Simulation summary

With HSE06, we obtain for ordered TaW0.2Mo0.8(1 1 0) (No. 123) (thickness t = 6.8 Å) an electron work function of 4.82 eV.
With HISS, we obtain for the (10-10) surface of SrNi3Ge2 (P63/mmc) (3.5 Å film) an electron work function of 4.50 eV.
Calculations on the (100) surface of Ti6CN2O3 (C2/m) (12.8 Å film) with r2SCAN yield an electron work function of 2.15 eV.
Calculations on the (100) surface of HfCu4Zn4 (I4/mmm) (4.2 Å film) with r2SCAN (remark: doubtful) yield an electron work function of 4.45 eV.
With WC, we obtain for the (100) surface of SrNiGe2 (Cmmm) (8.3 Å film) (remark: doubtful: the cells may differ in a second way, such as a distortion that only some of them made, so their differences needn't come from the stated change) an electron work function of 3.32 eV.
Calculations on a (100) film of WIr3 (thickness ≈ 9 Å, indexed as {0001} in the underlying hexagonal cell, Co substituted for the outermost Ir) with PBEsol yield an electron work function of 4.91 eV.
With r2SCAN, we obtain for PtNiCu3(0 1 0) (No. 44) (thickness t = 7.0 Å) an electron work function of 4.84 eV.
With r2SCAN, we obtain for Ti3Co2Al3(10-10) (No. 189) (thickness t = 11.6 Å) an electron work function of 4.04 eV.